First-principles data

[PBE+U] W2LuKO8 (space group #15) (remark: the highest of several in any direction): longitudinal optical phonon frequency at the Γ point = 904 cm⁻¹
[revPBE] Nb3Br8 (space group R-3m) (remark: it relaxed far from the starting structure; the highest of several in any direction): longitudinal optical phonon frequency at the Γ point = 289 cm⁻¹
[DFT (r2SCAN)] GaN (remark: the highest of several in any direction): longitudinal optical phonon frequency at the Γ point = 739 cm⁻¹; vs measured: zone-centre LO phonon = 741 cm⁻¹ (E1, Raman)
[DFT-PBEsol] Zr2Nd2O7 (space group #227) (remark: the highest of several): longitudinal optical phonon frequency at the Γ point = 656 cm⁻¹
[r2SCAN+D3] MnCoNiLi3O6 (space group #5) (remark: the highest of several in any direction; with HSE06's ε∞): longitudinal optical phonon frequency at the Γ point = 712 cm⁻¹
[r2SCANh] cubic ZrBaO3 (space group #221) (remark: the highest of several): longitudinal optical phonon frequency at the Γ point = 700 cm⁻¹
[PBE+D3] orthorhombic K3SbS4 (remark: the highest of several in any direction): longitudinal optical phonon frequency at the Γ point = 374 cm⁻¹
[DFT (r2SCAN)] B1 YbTe (remark: the same as its TO mode, since it is a metal in this method): longitudinal optical phonon frequency at the Γ point = 116 cm⁻¹; vs measured: zone-centre LO phonon = 145 cm⁻¹ (IR)
[PBE+U] wolframite-type WMgO4 (space group #13) (remark: the highest of several in any direction): longitudinal optical phonon frequency at the Γ point = 885 cm⁻¹
[DFT (LDA)] CrK2O4 (space group #62) (remark: the highest of several in any direction): longitudinal optical phonon frequency at the Γ point = 996 cm⁻¹
[DFT-PBEsol] tetragonal Na3SbS4 (space group P-421c) (remark: the highest of several in any direction): longitudinal optical phonon frequency at the Γ point = 387 cm⁻¹
[BLYP] cubic perovskite MgKF3 (remark: the highest of several): longitudinal optical phonon frequency at the Γ point = 508 cm⁻¹
[revPBE+D3] tetragonal GaAgS2 (remark: the highest of several in any direction): longitudinal optical phonon frequency at the Γ point = 393 cm⁻¹
[B3LYP] monoclinic GaTe (space group #12) (remark: it relaxed far from the starting structure; the highest of several in any direction): longitudinal optical phonon frequency at the Γ point = 263 cm⁻¹
[DFT (r2SCAN)] MnBaO3 (space group #186) (remark: the highest of several in any direction; with HSE06's ε∞): longitudinal optical phonon frequency at the Γ point = 695 cm⁻¹
[PBE+D3] SbSeI (space group #62) (remark: the highest of several in any direction): longitudinal optical phonon frequency at the Γ point = 211 cm⁻¹